DFT results

r2SCAN+rVV10 run on Er3NiGaS7 [P63] finished: modulus of rigidity (G) = 41 GPa, Young's modulus = 104 GPa
r²SCAN run on rhombohedral Ti5Al2CN2 [R-3m] finished: modulus of rigidity (G) = 131 GPa, Young's modulus = 312 GPa
r2SCAN+rVV10 run on columbite-type CdV2O6 finished: modulus of rigidity (G) = 51 GPa, Young's modulus = 137 GPa
GGA-PBEsol run on Y3In [P63/mmc] finished: modulus of rigidity (G) = 29 GPa, Young's modulus = 73 GPa